Calculated properties

Task: estimate the DFT-r2SCAN result for Pb4 S2 Sn1 Te3 [I4mm] (+0.8% (001) biaxial strain).
Answer: energy relative to the unstrained structure 1.457 meV atom⁻¹ and average of the two in-plane principal stresses (tension taken as positive) 0.926 GPa

Task: estimate the DFT-PBEsol result for O6 Pb2 Sn1 Zr1 [Pm] (-0.75% (001) biaxial strain).
Answer: energy relative to the unstrained structure 1.309 meV atom⁻¹ and average of the two in-plane principal stresses (tension taken as positive) -1.735 GPa